When C24H16Cu2FeI4N8 (P-1, triclinic) is calculated with r²SCAN+rVV10, the elastic stiffness C24 is 1.7 GPa, the elastic stiffness C25 is -1.8 GPa, the elastic stiffness C26 is -3.6 GPa, the elastic stiffness C34 is 1.8 GPa, the elastic stiffness C35 is -8.5 GPa and the elastic stiffness C36 is 0.1 GPa.
When Sc3Ru2RhGa3 (P-62m, hexagonal) is calculated with r2SCAN meta-GGA, the elastic stiffness C11 is 184 GPa, the elastic stiffness C12 is 149 GPa, the elastic stiffness C13 is 109 GPa, the elastic stiffness C33 is 144 GPa and the elastic stiffness C44 is 57.0 GPa.
We ran r2SCAN meta-GGA on NiIr3Ge4 (Pm) and found that its elastic stiffness C46 is 3.3 GPa.
We ran r2SCAN meta-GGA on BaSr2Ag4 (Immm, orthorhombic) and found that its elastic stiffness C11 is 42.4 GPa, its elastic stiffness C12 is 24.7 GPa, its elastic stiffness C13 is 21.9 GPa, its elastic stiffness C22 is 53.9 GPa, its elastic stiffness C23 is 28.0 GPa and its elastic stiffness C33 is 51.2 GPa.
We ran r2SCAN meta-GGA on Co3Si7 (Im-3m, cubic) and found that its elastic stiffness C11 is 360 GPa, its elastic stiffness C12 is 98.4 GPa and its elastic stiffness C44 is 116 GPa.
We ran r2SCAN meta-GGA on MoCr2Ge (Ama2) and found that its elastic stiffness C11 is 328 GPa, its elastic stiffness C12 is 54.9 GPa, its elastic stiffness C13 is 57.3 GPa, its elastic stiffness C22 is 290 GPa, its elastic stiffness C23 is 84.8 GPa and its elastic stiffness C33 is 262 GPa.
When In7Bi (Fm-3m) is calculated with r2SCAN meta-GGA (remark: elastically unstable), the elastic stiffness C11 is 38.7 GPa, the elastic stiffness C12 is 42.6 GPa and the elastic stiffness C44 is 8.3 GPa.
We ran r2SCAN meta-GGA on PtO2 (Pa-3, cubic) and found that its elastic stiffness C11 is 431 GPa, its elastic stiffness C12 is 218 GPa and its elastic stiffness C44 is 183 GPa.